Relaxed structures from a DFT study of an O vacancy near the interface of Al2O3 on As-terminated In0.5Ga0.5As(001)

They can include metastable forms and reference structures, such as a clean host or a free molecule. Learned potentials proposed many of the starting structures, and made any amorphous part.

A periodic cell (Al58As56Ga24H4In24O80), relaxed in HSE06:
246
Lattice="11.849 0 0 0 11.7451 0 -0.5169 -0.4714 31.2563" pbc="T T T"
As 0.94 0.738 0.227
As 7.944 2.078 0.231
As 4.161 4.7 0.175
H 5.257 5.743 0.337
As 8.124 7.745 0.277
As 10.665 4.837 0.399
As 0.678 6.499 0.491
As 3.468 9.345 0.638
As 9.603 9.694 0.649
In 11.816 2.759 1.563
In 5.797 8.727 1.555
Ga 2.667 11.473 1.603
Ga 8.526 0.008 1.745
In 5.719 2.95 1.676
Ga 2.649 5.709 1.884
Ga 9.016 5.934 1.862
In 11.701 8.609 1.881
As 4.123 1.307 3.013
As 10.096 1.389 3.104
As 7.392 4.41 3.106
As 4.202 7.19 3.172
As 7.257 10.176 3.207
As 1.427 4.122 3.288
As 1.401 10.133 3.296
As 10.152 7.284 3.512
Ga 8.699 2.83 4.577
In 5.666 11.665 4.644
Ga 2.855 2.724 4.674
In 5.726 5.718 4.688
Ga 2.815 8.637 4.669
In 11.596 11.618 4.664
In 11.732 5.645 4.776
Ga 8.661 8.751 4.767
As 1.424 1.294 6.125
As 7.328 1.363 6.082
As 4.138 10.15 6.141
As 4.182 4.205 6.161
As 10.037 4.23 6.158
As 1.46 7.186 6.169
As 7.291 7.227 6.161
As 10.052 10.182 6.202
Ga 8.677 -0.087 7.605
In 5.772 2.773 7.649
In 11.683 2.776 7.6
Ga 2.803 5.7 7.604
Ga 8.682 5.752 7.603
In 5.725 8.701 7.647
In 11.674 8.658 7.618
Ga 2.767 11.586 7.625
As 4.154 1.303 9.101
As 10.071 1.332 9.072
As 1.411 4.267 9.071
As 7.331 4.293 9.1
As 4.142 7.177 9.072
As 10.053 7.204 9.087
As 1.41 10.127 9.104
As 7.335 10.182 9.089
Ga 2.784 2.803 10.533
Ga 8.726 2.819 10.524
In 11.631 5.704 10.548
Ga 2.772 8.618 10.546
In 5.759 -0.134 10.608
In 11.657 -0.136 10.555
In 5.707 5.736 10.582
Ga 8.697 8.708 10.559
As 1.384 1.383 11.995
As 7.366 1.406 12.024
As 1.364 7.168 12.01
As 7.303 7.228 12.012
As 4.187 10.05 11.995
As 10.083 10.162 12.049
As 4.131 4.24 12.062
As 10.082 4.209 12.051
Ga 2.796 -0.155 13.306
Ga 8.658 5.71 13.407
Ga 8.762 -0.021 13.487
Ga 2.677 5.671 13.489
In -0.185 8.653 13.514
In -0.166 2.791 13.605
In 5.796 2.839 13.562
In 5.752 8.641 13.602
As 4.141 1.25 14.798
As 1.429 10.25 14.82
As 4.013 7.119 14.942
As 9.973 7.139 14.876
As 7.405 10.272 14.897
As 10.131 1.341 15.149
As 1.382 4.251 15.145
As 7.315 4.42 15.062
Ga 8.784 8.782 16.313
Ga 2.851 8.864 16.282
In 5.624 -0.198 16.376
Ga 2.778 2.529 16.416
Ga 8.701 2.932 16.474
In 11.523 5.789 16.489
In -0.081 -0.228 16.611
In 5.516 5.721 16.582
As 0.741 7.984 17.493
As 6.576 7.976 17.514
H 8.43 0.324 17.736
As 2.13 0.574 17.787
As 7.321 1.36 17.77
As 4.568 3.51 17.76
As 10.644 9.475 17.913
As 4.679 9.603 17.867
As 9.992 4.505 18.248
H 1.064 7.693 18.944
Al 3.009 3.948 19.448
O 9.596 -0.239 19.749
O 1.409 4.66 19.758
O 6.88 5.902 19.832
Al -0.163 3.741 19.871
Al 6.915 7.845 19.911
O -0.004 1.955 19.971
Al 8.635 5.712 19.976
Al 1.57 1.046 20.087
Al 7.468 1.738 20.2
O 6.938 9.615 20.2
O 4.519 0.35 20.326
O 8.775 7.486 20.402
Al 10.402 1.046 20.508
O 9.136 2.332 20.527
Al 8.328 10.671 20.523
O 3.824 5.165 20.561
Al 5.624 10.82 20.634
O 2.75 2.494 20.657
O 6.099 2.788 20.712
Al 4.501 1.962 20.766
Al 5.476 5.749 20.88
O 7.122 0.164 20.958
Al 2.134 5.839 21.047
O 5.452 7.514 21.094
O 1.128 -0.131 21.285
O 2.635 7.518 21.413
O 11.15 3.863 21.596
O 8.746 4.954 21.601
O 0.394 6.38 21.609
Al 9.832 8.246 21.669
O -0.315 8.877 21.859
O 9.132 9.876 21.883
Al 9.341 3.319 22.019
Al 4.143 8.317 22.018
O 4.73 10.037 22.026
O 10.503 0.734 22.286
O 6.244 5.123 22.404
Al 1.082 7.843 22.396
Al 0.638 10.393 22.374
O 4.42 2.653 22.503
Al 6.185 3.322 22.462
O 1.997 4.76 22.5
O 7.798 2.542 22.646
Al 0.201 4.975 22.635
Al 2.721 3.198 22.743
Al 7.926 5.883 22.919
O 9.253 7.168 22.989
O 1.92 9.39 23.038
Al 9.73 10.847 23.231
Al 11.425 1.838 23.334
O 1.246 2.425 23.298
Al 4.788 10.977 23.594
O 10.11 2.987 23.674
O 4.1 7.718 23.722
O 5.888 0.747 23.778
O 11.404 10.723 23.831
O 8.466 0.019 24.022
Al 7.471 1.482 24.023
O 3.538 0.519 24.136
O 1.248 7.279 24.091
O 6.129 3.151 24.312
O -0.389 5.151 24.326
O 7.072 7.008 24.261
Al 4.634 1.953 24.441
O 8.329 4.841 24.373
O 6.124 10.001 24.373
O 9.032 9.427 24.523
O 3.219 3.286 24.611
Al 8.786 7.705 24.63
Al 2.58 8.564 24.56
Al 5.366 7.15 24.798
Al 9.965 4.277 24.896
O 3.759 9.966 24.856
O -0.001 1.389 25.005
Al 7.702 10.443 24.96
Al 6.68 4.647 25.09
Al 1.554 2.375 25.203
O 5.096 5.45 25.282
Al 0.836 6.067 25.325
Al -0.119 -0.289 25.405
Al 3.031 -0.293 25.69
O 7.894 1.66 25.814
Al 3.597 4.545 25.9
O 2.485 5.865 25.961
O 9.571 6.973 25.959
Al 5.317 9.829 25.991
O 1.365 10.739 25.951
O 2.472 1.303 26.306
O 4.923 2.057 26.278
O 1.025 3.665 26.251
O 5.315 8.073 26.316
O 2.223 8.419 26.312
O 9.868 3.442 26.447
O 10.334 0.046 26.488
Al 9.518 1.659 26.61
O 7.104 10.232 26.594
O 6.862 4.109 26.735
Al 6.56 2.356 26.756
O 0.302 6.688 26.908
O 4.438 11.115 26.864
Al 10.594 7.536 27.237
O 11.147 9.237 27.264
Al 1.139 9.54 27.343
Al 3.477 2.125 27.547
Al 2.152 6.968 27.468
Al 1.068 3.638 27.988
Al 5.195 7.598 28.049
Al 10.625 10.811 27.989
O 3.828 6.493 28.239
Al 9.672 3.704 28.303
Al 6.754 4.851 28.328
Al 7.679 10.012 28.26
O 9.366 1.931 28.373
O 6.89 2.014 28.415
O 6.583 6.578 28.436
O 8.391 8.463 28.394
O 0.464 11.108 28.383
O 1.836 2.137 28.625
Al 4.745 11.234 28.625
O 11.331 4.102 28.678
O 1.686 5.251 28.683
O 1.787 8.432 28.653
O 9.041 11.112 28.704
O 8.452 4.909 28.77
O 10.334 6.752 28.828
O 4.702 9.139 28.772
O 4.432 1.346 28.883
Al 3.596 4.822 28.902
O 6.536 11.172 29.005
O 5.396 4.07 29.13
Al 8.432 6.86 29.108
Al 7.987 0.799 29.199
O 2.983 11.027 29.173
Al 1.558 0.442 29.345
Al -0.1 5.726 29.345
Al 3.07 9.266 29.58
Al 5.657 2.344 29.681
H 9.499 9.425 30.473

A periodic cell (Al116As112Ga48H8In48O161), relaxed in HSE06:
493
Lattice="11.849 11.7451 0 -11.849 11.7451 0 -0.5169 -0.4714 31.2563" pbc="T T T"
As 4.159 4.729 0.213
As -10.94 12.43 0.211
As -3.89 13.785 0.21
As 8.027 13.797 0.243
As 4.214 16.491 0.22
As -3.697 7.763 0.256
As 0.847 12.34 0.295
As -3.722 19.493 0.292
As -1.194 4.829 0.396
H 5.262 5.763 0.385
H 5.296 17.541 0.419
As 0.675 6.495 0.497
As -1.211 16.566 0.466
As -2.208 9.712 0.63
As 0.672 18.214 0.564
As 3.426 9.311 0.662
As -8.353 9.351 0.716
As 9.623 9.686 0.655
In -0.057 2.734 1.545
In -6.022 8.706 1.582
In 5.774 8.726 1.555
Ga -9.187 11.48 1.624
In -0.039 14.456 1.563
Ga 2.649 11.445 1.652
In -6.116 14.69 1.664
In 5.729 14.716 1.659
Ga -3.297 11.742 1.761
Ga 8.542 11.748 1.756
Ga 2.632 5.721 1.909
Ga -2.829 5.932 1.865
In -0.12 8.617 1.873
Ga 2.674 17.429 1.923
Ga -2.842 17.669 1.914
In -0.14 20.337 1.905
As -7.726 13.068 3.008
As 4.134 13.059 2.999
As -4.445 4.394 3.111
As -1.762 13.133 3.133
As 10.105 13.122 3.123
As -4.471 16.138 3.126
As 4.191 7.192 3.194
As -4.576 10.172 3.216
As 7.25 10.171 3.199
As 4.209 18.93 3.202
As 1.418 4.098 3.274
As 1.401 10.109 3.346
As 1.431 15.83 3.29
As 1.399 21.874 3.311
As -1.693 7.302 3.498
As -1.71 19.044 3.539
In -6.19 11.662 4.63
In 5.658 11.665 4.631
Ga -3.158 14.566 4.606
Ga 8.706 14.57 4.592
In -0.125 5.639 4.747
In 5.713 5.712 4.694
Ga 2.81 8.62 4.714
In -0.26 11.61 4.679
In 11.596 11.609 4.677
Ga -8.999 14.471 4.683
Ga 2.862 14.452 4.685
In 5.736 17.446 4.692
Ga 2.817 20.379 4.687
Ga -3.184 8.746 4.78
Ga 8.642 8.759 4.782
In -0.118 17.373 4.753
As -7.714 10.161 6.142
As 4.138 10.159 6.147
As -10.422 13.03 6.126
As 1.426 13.025 6.131
As -4.536 13.094 6.087
As 7.322 13.098 6.077
As -1.81 4.24 6.157
As 4.172 4.207 6.166
As -4.555 7.215 6.163
As 1.445 7.158 6.177
As -1.804 10.181 6.217
As 10.039 10.188 6.21
As 4.182 15.946 6.165
As -1.814 15.982 6.161
As 1.451 18.915 6.163
As -4.568 18.964 6.164
In -0.166 2.777 7.584
Ga 2.792 5.691 7.618
Ga -3.166 5.751 7.615
In -6.126 8.7 7.63
In -0.179 8.65 7.614
In 5.72 8.702 7.642
Ga -9.082 11.589 7.637
Ga 2.767 11.583 7.643
Ga -3.181 11.654 7.618
Ga 8.669 11.661 7.615
In -6.087 14.517 7.645
In -0.165 14.52 7.589
In 5.771 14.512 7.645
Ga 2.798 17.443 7.607
Ga -3.171 17.5 7.61
In -0.182 20.398 7.602
As -4.521 4.285 9.098
As 1.406 4.25 9.072
As -1.8 7.209 9.092
As 4.133 7.183 9.065
As -10.449 10.122 9.094
As 1.405 10.115 9.103
As -4.524 10.172 9.087
As 7.327 10.178 9.088
As -7.704 13.059 9.104
As -1.783 13.087 9.064
As 4.149 13.058 9.107
As 10.067 13.092 9.062
As -4.526 16.035 9.093
As 1.406 16.008 9.069
As 4.137 18.932 9.062
As -1.804 18.961 9.085
In -0.198 -0.126 10.535
Ga -3.125 2.819 10.528
Ga 2.777 2.804 10.548
In -0.22 5.697 10.532
Ga 2.768 8.614 10.549
In -0.198 11.612 10.537
Ga -3.128 14.57 10.52
Ga 2.778 14.556 10.544
In -0.226 17.454 10.532
Ga 2.767 20.369 10.54
In 5.697 5.738 10.565
Ga -3.16 8.709 10.562
Ga 8.689 8.713 10.563
In -6.097 11.616 10.591
In 5.751 11.61 10.601
In 5.699 17.482 10.565
As 1.371 1.381 11.995
As -1.765 4.215 12.043
As -4.552 7.22 12.001
As 1.365 7.15 11.996
As -7.677 10.072 11.98
As 4.176 10.055 11.989
As -1.777 10.174 12.036
As 10.073 10.185 12.035
As -4.49 13.15 12.007
As 1.373 13.126 11.984
As 7.359 13.147 12.016
As -1.778 15.97 12.037
As 1.359 18.915 11.993
As -4.562 18.975 12.001
As 4.128 4.25 12.057
As 4.124 16.007 12.062
Ga -9.06 11.603 13.313
Ga 2.782 11.59 13.3
Ga -3.191 5.706 13.398
Ga -3.207 17.463 13.399
Ga 2.678 5.673 13.493
In -0.196 8.643 13.47
Ga -3.094 11.739 13.478
Ga 8.746 11.727 13.487
In -6.05 14.591 13.541
In 5.79 14.589 13.543
Ga 2.663 17.433 13.495
In -0.184 20.422 13.475
In -0.172 2.798 13.602
In 5.738 8.644 13.588
In -6.106 8.657 13.557
In -0.173 14.55 13.581
As 1.404 10.229 14.785
As -10.427 10.252 14.819
As -7.704 13.013 14.789
As 4.133 13.002 14.774
As -1.892 18.932 14.824
As -1.881 7.15 14.854
As 4.002 7.133 14.941
As -4.45 10.267 14.863
As 7.383 10.275 14.892
As 3.995 18.925 14.915
As -4.54 4.427 15.04
As -4.542 16.164 15.05
As -1.727 1.346 15.14
As 1.384 4.253 15.141
As -1.729 13.108 15.123
As 1.369 16.003 15.125
Ga -3.083 8.78 16.288
Ga 8.763 8.783 16.298
Ga -9.01 8.888 16.313
Ga 2.837 8.886 16.276
In -6.219 11.544 16.339
In 5.587 11.54 16.362
Ga -9.058 14.291 16.416
Ga 2.768 14.269 16.4
In -0.349 17.579 16.418
Ga -3.168 2.929 16.454
In -0.316 5.819 16.467
Ga -3.119 14.72 16.48
In 5.496 17.507 16.511
In 5.521 5.734 16.565
In -11.942 11.521 16.594
In -0.108 11.518 16.553
As -5.27 7.991 17.499
As 0.71 8.026 17.499
As 6.574 7.981 17.529
As 0.719 19.747 17.498
H -3.408 12.066 17.746
H 8.391 12.072 17.738
As 2.098 12.275 17.715
As -4.525 13.099 17.715
As 4.552 15.348 17.674
As -9.721 12.324 17.755
As 7.284 13.114 17.757
As -7.28 15.284 17.771
As -1.248 9.5 17.889
As -7.135 9.621 17.88
As 4.668 9.592 17.864
As -1.228 21.229 17.895
As -1.832 4.532 18.241
As -1.874 16.344 18.195
H 1.011 19.416 18.945
H 1.015 7.718 18.951
Al 3.036 15.803 19.392
Al 3.018 3.979 19.463
O 1.425 4.715 19.785
O -4.908 5.916 19.786
O 9.633 11.544 19.774
O 0 13.903 19.827
Al -0.13 15.693 19.822
O -5.004 17.649 19.848
O -0.02 2.049 19.889
Al -0.152 3.83 19.888
Al 6.912 7.836 19.932
Al -4.874 7.866 19.882
O -2.125 11.559 19.949
O 1.488 16.532 19.925
Al -3.168 5.706 19.952
Al -10.328 12.835 20.012
Al 1.526 12.925 19.954
Al -3.251 17.414 20.036
Al -4.429 13.496 20.117
O -4.824 9.633 20.209
O 6.941 9.621 20.211
Al 7.409 13.502 20.179
O 4.576 12.101 20.345
O 2.792 14.244 20.332
Al -1.473 1.179 20.406
O -3.023 7.478 20.388
O -7.323 12.077 20.356
Al -1.446 13.038 20.439
O -2.836 14.193 20.38
O -2.787 2.407 20.501
Al 8.345 10.666 20.467
O 3.91 16.952 20.508
O -3.108 19.213 20.482
O 3.817 5.186 20.593
Al -3.452 10.714 20.602
Al -6.182 10.814 20.593
Al 5.663 10.844 20.707
O -9.101 14.255 20.653
O -5.765 14.515 20.744
O 6.06 14.528 20.729
Al -6.293 5.751 20.845
Al -7.366 13.689 20.793
Al 4.436 13.718 20.763
Al 5.464 5.752 20.919
O -4.712 11.93 20.942
O 7.181 11.917 20.979
Al 2.149 5.881 21.074
O -6.338 7.526 21.051
O 5.466 7.521 21.141
O -10.911 11.642 21.141
O 1.056 11.829 21.255
Al 2.347 17.585 21.28
O 2.65 7.569 21.43
O -0.927 15.938 21.363
O 2.663 19.346 21.439
O -3.053 4.973 21.594
O 0.404 6.44 21.619
Al -1.912 8.217 21.593
O -3.275 16.625 21.638
O -0.643 3.833 21.659
O -0.262 8.971 21.778
Al -2.072 19.989 21.762
O -0.313 20.496 21.807
O -2.708 9.799 21.949
O 9.151 9.928 21.89
Al -7.645 8.312 21.982
Al 4.168 8.344 22.049
O -7.064 10.021 22.026
Al -2.459 14.994 22.004
Al -2.568 3.321 22.05
O 4.754 10.059 22.081
O 0.738 17.919 22.068
O -1.423 0.99 22.228
O -1.352 13.268 22.195
Al 0.56 22.121 22.215
Al 0.654 10.515 22.269
O -5.543 5.126 22.359
Al 1.102 7.938 22.375
O 4.312 14.442 22.444
O 2.006 4.809 22.537
O -7.423 14.337 22.541
Al -5.613 15.039 22.478
Al 6.106 15.066 22.485
O -5.695 16.838 22.461
Al 1.136 19.62 22.474
Al 0.198 5.048 22.663
O -3.992 14.239 22.733
O 7.754 14.302 22.712
Al 2.747 3.241 22.769
O 1.067 15.138 22.841
Al -0.12 16.572 22.806
Al -3.878 5.923 22.879
Al 9.741 11.204 22.949
Al -4 17.588 22.942
O -2.314 7.119 22.954
O 1.911 9.512 23.016
O -9.96 9.555 22.98
Al 2.822 15.227 23.025
O 3.04 16.965 22.954
O -2.627 18.852 23.048
Al -0.433 2.061 23.278
O 1.278 2.454 23.3
Al -0.243 14.013 23.269
Al -2.166 10.544 23.426
Al -7.093 10.91 23.594
O -0.55 22.526 23.632
O -1.788 3.123 23.716
O -7.615 7.616 23.658
O 4.062 7.741 23.744
O -0.488 10.939 23.679
Al 4.796 10.998 23.662
O -1.501 15.256 23.689
O 5.856 12.534 23.79
O -5.923 12.319 23.925
O -4.528 7.281 23.999
O -3.412 11.626 23.996
O 8.477 11.695 24.025
Al -4.349 13.135 24.047
Al 7.459 13.169 24.034
O 1.194 7.419 24.087
O -8.308 12.238 24.111
O 7.006 7.006 24.273
O 3.552 12.236 24.272
O -5.742 14.825 24.333
O 5.964 14.972 24.317
O 1.107 19.448 24.258
O -3.592 4.949 24.407
O -0.374 5.215 24.355
O -5.778 9.674 24.384
O 6.162 10.026 24.402
Al -7.209 13.651 24.447
O -3.619 16.611 24.435
Al 3.64 17.769 24.418
O -0.369 17.181 24.485
O 3.219 3.271 24.636
Al -2.848 7.635 24.561
Al 2.562 8.662 24.565
O 0.547 13.248 24.63
Al 4.586 13.698 24.599
Al -6.115 7.628 24.654
O -2.762 9.38 24.668
O 3.097 14.806 24.679
Al -3.118 19.285 24.727
Al 5.319 7.155 24.824
Al -9.746 9.114 24.783
O 9.038 9.201 24.84
O -0.064 1.416 24.91
O -8.102 9.955 24.877
O 3.799 9.96 24.916
Al -4.233 10.337 24.931
Al -1.928 4.419 24.951
O -6.538 5.848 25.005
Al 7.781 10.325 24.985
Al -5.26 4.671 25.084
Al -5.246 16.351 25.109
Al -1.92 16.468 25.137
Al 1.512 2.367 25.2
Al -12.027 11.462 25.224
Al 0.056 11.677 25.212
O 5.033 5.443 25.28
Al 0.781 6.224 25.325
Al 0.806 18.114 25.359
O -10.509 10.652 25.598
Al 1.752 14.175 25.622
Al -8.83 11.485 25.672
O 2.494 17.749 25.748
Al 3.517 4.596 25.83
Al 3.091 11.444 25.823
O -3.904 13.418 25.802
O 7.898 13.44 25.784
O 2.412 5.902 25.94
O -2.168 6.868 25.926
O 1.368 10.764 25.885
Al 5.372 9.825 26.027
O -2.26 18.356 25.972
Al -6.607 9.838 26.098
O 0.988 3.604 26.278
O 2.209 8.45 26.312
O -1.283 12.089 26.349
O -9.442 13.005 26.299
O -6.933 13.673 26.274
O -6.446 8.109 26.355
O 5.322 8.064 26.352
O 10.366 11.793 26.422
O 4.927 13.753 26.395
O -2.003 3.485 26.451
O -2.015 15.341 26.533
O 2.221 20.275 26.501
Al -2.309 1.687 26.562
O 7.128 10.225 26.622
O -4.818 10.311 26.559
O 2.532 12.96 26.621
Al -2.312 13.569 26.633
O 0.893 15.284 26.551
Al -5.302 14.06 26.729
O 6.777 15.881 26.729
Al 6.556 14.106 26.777
O -5.079 15.826 26.761
O 0.29 6.763 26.948
O -7.501 11.109 26.923
O 4.485 11.044 26.96
O 0.292 18.554 26.972
O -0.737 9.299 27.157
Al -1.299 7.594 27.277
Al 1.111 9.562 27.314
Al -1.381 19.253 27.308
O -0.737 20.944 27.326
O 3.481 3.823 27.465
Al 2.128 6.998 27.481
Al -8.364 13.748 27.552
Al 2.163 18.632 27.569
Al 1.071 21.149 27.573
Al -1.173 10.927 27.802
Al 10.662 10.834 27.916
Al 3.485 13.884 27.858
Al 1.109 3.616 28.002
Al -6.655 7.535 28.04
Al 5.178 7.595 28.083
O 3.807 6.5 28.243
O -3.362 8.444 28.241
Al 7.764 9.931 28.238
Al -4.13 9.996 28.182
Al 1.134 15.352 28.248
O 3.871 18.123 28.194
O -3.324 20.093 28.232
O -2.415 1.891 28.337
Al -2.142 3.679 28.305
Al -5.052 4.857 28.332
O -11.301 11.067 28.281
O -5.222 6.589 28.45
O 0.476 11.083 28.361
O -4.965 13.702 28.382
O -2.467 13.719 28.402
O 6.961 13.7 28.407
Al -2.133 15.496 28.414
Al -5.12 16.582 28.356
O 6.566 6.575 28.473
O -2.788 11.162 28.475
O 1.865 2.08 28.64
O 1.758 8.45 28.647
O -0.489 4.083 28.694
O -3.351 4.908 28.735
O 1.677 5.255 28.718
O 9.105 11.056 28.68
Al -7.098 11.185 28.69
Al 4.795 11.169 28.719
O 1.628 17.121 28.708
O -7.165 9.077 28.779
O -3.428 16.65 28.815
O 1.774 20.074 28.835
O -1.498 6.767 28.854
O 4.699 9.108 28.856
O -7.399 13.04 28.915
O 1.769 13.789 28.897
O -0.492 15.832 28.889
Al 3.692 16.406 28.866
O -1.522 18.439 28.89
Al 3.587 4.868 28.982
O -5.285 11.089 29.006
Al -3.39 6.869 29.094
O 6.622 11.064 29.052
O 4.53 13.005 29.059
O 2.986 11.001 29.237
Al -3.829 12.54 29.156
Al 8.032 12.472 29.192
O -6.435 15.798 29.211
O 5.539 15.787 29.222
Al -3.419 18.557 29.154
Al -0.084 5.718 29.344
O -8.851 10.977 29.253
Al 1.522 12.099 29.44
Al -10.264 12.154 29.368
Al -0.067 17.501 29.417
Al 3.039 9.249 29.607
Al -8.754 9.21 29.663
Al -6.165 14.061 29.68
Al 5.783 14.055 29.723
H -2.334 9.488 30.451
H -2.332 21.17 30.478
